With PET-OMAD-S (machine-learned potential), we obtain for trigonal Mg₃Zn₂CdS₃Se₃ in P31m (uniaxially strained by +1.2% along [0001]) an energy difference ΔE with respect to the unstrained lattice of 0.638 meV/atom and an applied uniaxial stress (σ > 0 for tension) of 0.764 GPa.